DFT results

low-density amorphous InGaZnO4 (5.53 g/cm³), In atom (with a share of the trapped electrons; neighbours O at 2.13, 2.15, 2.19 and 2.35 Å; nearest metal In at 3.10 Å; 1.92 Å from the defect) at an O vacancy (charge 0; the missing O was bonded to 2 In and 2 Zn; nearest metals In at 1.6 Å, In at 1.9 Å, Zn at 2.4 Å, Zn at 3.1 Å and Ga at 3.6 Å) by HSE06 on r2SCAN geometries (remark: such values missed their lab check, which had only other elements; a learned potential made the glass) => C_Q (e²qQ/h) of ¹¹⁵In -101 MHz, quadrupolar asymmetry 0.62
NH2/NH-terminated amorphous Si3N4 (4.3 NH2/nm², 4.3 NH/nm²), reaction C11H19O2* + H* → Hthd at a full inhibitor layer of 2,2,6,6-tetramethyl-3,5-heptanedione (enol) (bound by Hthd + NH2* → C11H19O2* + NH3; 1.7 per nm²), A = 1.16 nm² per cell by optB88-vdW//r2SCAN+rVV10 (remark: r2SCAN+rVV10 missed its lab check on layers' densities and losses; its edge-sharing tetrahedra may be unusually reactive; one patch of a glass that a learned potential made; the slab has a lower form) => E_rxn, separated final state 4.15 eV
the reaction Co(acac)* + H* → Co* + Hacac* on Al/Co-terminated CoAl(110), Hacac: acetylacetone (enol), acac: acetylacetonate by RPBE//rev-vdW-DF2 (remark: the program warned about an electronic state; may include the slab's own magnetism; only an estimate, as no saddle converged) => E_a relative to separately adsorbed reactants 1.61 eV
Fe-for-Ti substitution at the (100) 180° domain wall of tetragonal PbTiO3, epitaxially strained to SrTiO3 (a and b fixed), charge state q = -1, defect at fractional coordinates (0.5, 0.5, 0.5) of the non-polar parent cell, one defect per 65 Å² of wall by r2SCAN on r2SCAN+rVV10 geometries (remark: not checked against measurements; uncorrected for its images' field, which can attract the wall) => defect binding energy at the domain wall, where positive values favor binding 0.063 eV, unsigned energy difference of the defect between the two domains 0.001 eV
non-polar orthorhombic (Pbcn) HfO2 with Al on 3.12% of the cation sites, Gd on 3.12% of the cation sites and compensating vacancies on 1.56% of the O sites, stress-free, one quasi-random Hf30AlGdO63 cell by r2SCAN+rVV10 (remark: not checked against measurements) => pseudocubic lattice parameter, shortest axis 4.951 Å, length of the middle pseudocubic axis 5.178 Å, length of the longest pseudocubic cell edge 5.626 Å
a-InGaO (In:Ga = 1:5), O atom (bonded to 2 In and 1 Ga; 2.73 Å from the defect) at an O vacancy holding one H (charge -1; as H on metal; the missing O was bonded to 3 Ga; nearest metals Ga at 1.8 Å, Ga at 1.9 Å, Ga at 2.2 Å, Ga at 3.3 Å and Ga at 3.9 Å) by r2SCAN meta-GGA (remark: such values missed their lab check; a learned potential made the glass; metals trap two of the electrons, and in HSE06 such forms are almost never as stable as charge +1) => C_Q (e²qQ/h) of ¹⁷O 5.74 MHz, quadrupolar asymmetry 0.54
non-crystalline SiC hydrogenated to 42 at.% H (cell formula Si40C44H60), one H2O molecule, at one cell's bottleneck, in a ring of 9 Si and 9 C atoms, centred 1.53 Å from the nearest atom of the undisturbed glass, closest contact H to H 1.79 Å, at the transition state by r2SCAN+rVV10 (remark: the glass is a bond-switching model) => 7th highest harmonic vibrational wavenumber of the guest in the rigid glass 310 cm⁻¹, 8th highest harmonic vibrational wavenumber of the guest in the rigid glass 250 cm⁻¹
Ta(CH3)3Cl2/TaSi2(10-12) (Si-terminated) by rev-vdW-DF2 => d_min(Ta–Si), adsorbate Ta to surface Si 2.49 Å, shortest Ta(adsorbate)–Ta(surface) bond length 3.27 Å, d_min(C–Si), adsorbate C to surface Si 1.96 Å, d_min(C–Ta), adsorbate C to surface Ta 2.68 Å, d_min(H–Ta), adsorbate H to surface Ta 2.10 Å, d_min(Cl–Ta), adsorbate Cl to surface Ta 2.55 Å
amorphous SiO2 with 4.1×10¹⁴ OH/cm², trimethylaluminium adsorbed on a full inhibitor layer of acetic acid (bound by AcOH + OH* → C2H3O2* + H2O; 3.4 per nm²), less one molecule per cell,, A = 1.45 nm² per cell by transition-state theory on r2SCAN+rVV10 (remark: not checked against measurements; one patch of a glass that a learned potential made; the slab has a lower form; with estimated vibrations) => Arrhenius E_a for molecular desorption at 250 °C 1.10 eV, log10 of the prefactor of molecular desorption in s⁻¹ at 250 °C 18.5, log10(k_des/s⁻¹) for molecular desorption at 150 °C 5.4, log10(k_des/s⁻¹) for molecular desorption at 250 °C 7.9, log10(k_des/s⁻¹) for molecular desorption at 350 °C 9.6
the gas-phase dissociation SOBr → SO + Br by ωB97M-V//ωB97X-D3(BJ) (remark: not checked against measurements) => D_0 1.73 eV
cubic BAs (F-43m), vacancy of B next to interstitial H, in its lowest form at each charge by DD-r2SCAN (remark: not checked against measurements) => Ω_rel for q = -1 with E_F at the valence-band maximum 1.5 Å³, V_rel (q = -1, E_F = CBM) 2.6 Å³, (dE_f/dε_∥)_min over orientations, (001) biaxial strain, tension positive, q = -1, E_F = E_VBM -53 meV/%, biaxial strain coefficient of the defect formation energy ((001) plane, tensile positive), highest value over all orientations, charge state -1, Fermi energy at the valence-band edge 43 meV/%, strain sensitivity of the defect formation energy under [110] uniaxial tensile stress, signed minimum over orientations (q = -1, Fermi level at VBM) -27 meV/%, maximum strain derivative of the defect formation energy over orientations, uniaxial tension along [110], charge state -1, Fermi level at the VBM 50 meV/%
an O vacancy in amorphous Ga-Zn oxide (Ga:Zn = 5:1), 174-atom sample no. 3 by r2SCAN + transition-state theory (remark: a learned potential made the glass; not checked against measurements; corrected for the glass's own relaxation) => effective activation energy of defect diffusion, charge state +2, 100 to 400 °C 1.49 eV, Arrhenius pre-exponential of the diffusivity as log10(D_0 in cm²/s), q = +2, T = 100–400 °C -1.4
SiF_ads + H_ads -> HF_ads + Si_ads on NiSi2(111) (Si-terminated) by RPBE//rev-vdW-DF2 => E_a relative to separately adsorbed reactants 1.83 eV
gaseous NiCl2(cod)⁺, doublet, rearranged, cation of: dichloro(1,5-cyclooctadiene)nickel by ωB97X-D3(BJ) => minimum Ni-Cl distance 2.082 Å, minimum Ni-C distance 1.990 Å
SiO2 on Si0.75Ge0.25(001) pseudomorphic to Si, Si dangling bond (backed by two Si and one Ge, a model of the Pb1 centre) near the interface, 1.0 Å into the Si0.75Ge0.25 from interface 1, total charge 0, reaction: Si-H + HF → Si-F + H2 by r2SCAN meta-GGA (remark: one path at one site in one model; the products have a lower arrangement; not checked against measurements) => activation energy for the reverse reaction, E_a,r 1.50 eV
non-crystalline In–Ga–Zn oxide with [In]:[Ga]:[Zn] = 10:1:1, O atom (bonded to 3 In at 2.09 to 2.21 Å), melt-quench model no. 1, without defects by r2SCAN meta-GGA (remark: such values missed their lab check; a learned potential made the glass) => C_Q (e²qQ/h) of ¹⁷O 4.21 MHz, quadrupolar asymmetry 0.47